First-principles data

Calculations on a C atom (in a molecule with no bond to the surface; bonded to 3 H and C; one of 3 alike) of intact adsorbed Sb(OEt)3 on α-cristobalite SiO2(101) with 4.9 Q³ silanols/nm² (surface coverage 0.61 nm⁻²) with r2SCAN ΔSCF on r2SCAN+rVV10 geometries (remark: not checked against measurements; less sure, as electrons probably drifted into a level that the hole pulls down) yield a core-level C 1s binding-energy shift (relative to C bonded to 3 H and C in gaseous Sb(OEt)3) of 0.02 eV and a final-state (screening) part of the C 1s shift (relative to C bonded to 3 H and C in gaseous Sb(OEt)3) of -0.54 eV. With HSE06 ΔSCF on r2SCAN+rVV10 geometries, we obtain for a C atom (in C6H16HfN2; bonded to 3 H and N; one of 2 alike) of the adsorbed product of the step N-H* + N-Hf(NEtMe)3* → (N)2Hf(NEtMe)2* + HNEtMe (earlier: Hf(NEtMe)4 binds at N-H and loses NEtMe as HNEtMe) on (0001) face of beta-Si3N4 bearing 6.0 NH2 and 6.0 NH species per square nanometre (surface coverage 0.67 nm⁻²) (remark: not checked against measurements; the product may have lower forms) a carbon 1s core-electron binding-energy shift relative to C bonded to 3 H and N in gaseous Hf(NEtMe)4, averaged over 4 such atoms of -1.14 eV.